[r²SCAN on r²SCAN+rVV10 geometries] freestanding (101)-oriented tetragonal ZrO2 (P42/nmc) thin film with a thickness of 6 cation layers, hkl for a 3.6 × 3.6 × 5.2 Å cell, bare, 1 × (Zr → Ca) and 1 V_O per 45 Å² cell, dopants mid-slab (remark: not checked against measurements; the doped film is only metastable; includes a rearrangement of a face): solution energy per Ca, taking up rock-salt CaO and giving off monoclinic ZrO2 = 0.091 eV per Ca, magnitude of the change in the vacuum-level step ΔE_vac due to doping = 0.28 eV